Calculated properties

The reaction Mo(CO)6 → Mo(CO)5* + CO* at a full inhibitor layer of acetic acid (bound by AcOH → C2H3O2* + ½ H2; 5.6 per nm²) on clean TiN(100) (1.78 nm² surface unit cell, gas-phase pressure of 10 Pa) was studied in transition-state theory on rev-vdW-DF2//r2SCAN+rVV10 (remark: not checked against measurements; a by-product's leaving isn't counted; the product can fall back, so it assumes a further step that takes 1 s; with estimated vibrations), where its log10 of the net rate per site in s⁻¹, ignoring competing reactions (150 °C) equals -28.8, its log10 of the net rate per site in s⁻¹, ignoring competing reactions (250 °C) equals -26.3 and its log10 of the net rate per site in s⁻¹, ignoring competing reactions (350 °C) equals -24.6.
The reaction [C6H5O]* + MoO2Cl2 → Cl* + [C6H5O]MoO2Cl at a full inhibitor layer of phenol (bound by phenol + OH* → C6H5O* + H2O; 4.1 per nm²), less one molecule per cell, on amorphous SiO₂ with 4.1 OH/nm² (1.45 nm² surface unit cell, gas-phase pressure of 10 Pa) was studied in transition-state theory on HSE06-D3(BJ)//r2SCAN+rVV10 (remark: not checked against measurements; one patch of a glass that a learned potential made; the slab has a lower form; with estimated vibrations), where its log10 of the net rate per site in s⁻¹, ignoring competing reactions (250 °C) equals -13.9, its log10 of the net rate per site in s⁻¹, ignoring competing reactions (400 °C) equals -11.0 and its log10 of the net rate per site in s⁻¹, ignoring competing reactions (550 °C) equals -9.1.